{"compound": "a free-standing (001) film of 6 cation layers cut from tetragonal (P42/nmc) Hf0.5Zr0.5O2", "system": "indexed on a 3.6 × 3.6 × 5.2 Å cell, Hf and Zr in alternate planes, at -3% biaxial strain, bare", "method": "HSE06 on r²SCAN+rVV10 geometries", "remark": "not checked against measurements; the k-mesh can miss a band edge", "energy from the valence band maximum to the vacuum level (average of both surfaces) [eV]": 8.75, "electron affinity averaged over both surfaces [eV]": 3.25, "calculated VBM–CBM gap (counting any surface states) [eV]": 5.5}
{"compound": "freestanding (100)-oriented HfO2 thin film 3 cation layers thick, cut from the ferroelectric orthorhombic Pca2_1 phase", "system": "polar axis [001], no adsorbates", "method": "one-shot HSE06 on r²SCAN+rVV10 orbitals and geometries", "remark": "this method missed its lab check; it may have no barrier to the lower form; only metastable; the k-mesh can miss a band edge", "IE from the bulk valence band edge (two-face mean) [eV]": 8.35}
{"compound": "a free-standing (100) film of 6 cation layers cut from monoclinic (P21/c) ZrO2", "system": "with 1 HF taken up on each face per 28 Å² cell", "method": "r²SCAN+rVV10", "remark": "not checked against measurements; sensitive to the arrangement of H; the k-mesh can miss a band edge", "energy from the valence band maximum to the vacuum level (average of both surfaces) [eV]": 8.26, "electron affinity averaged over both surfaces [eV]": 3.98, "calculated VBM–CBM gap (counting any surface states) [eV]": 4.3}